Simulation summary

Formula; Symmetry; Functional; Bulk modulus B [GPa]
Zn₃Cu₉Ti₄; Pm3̄m; r²SCAN; 150
Fe₄GeP₃; Pm; r²SCAN; 154
TaAg₂SbO₆; C2/m; r²SCAN; 74
Cr2(CN2)3; R-3c; r²SCAN; 107
Zn₃Cu₂Os; Cmmm; r²SCAN; 168
MoSrO₂; P4/mmm; r²SCAN+U; 112
Mn₃Sc₂Ge; Ama2; r²SCAN; 73
Be₃SiB₂; I4̄2d; r²SCAN; 163